Mg6ZnBi (space group Amm2) by DFT (r2SCAN) → imaginary part of the interband dielectric function at 3 eV 7.3, imaginary part of the interband dielectric function at 5 eV 1.5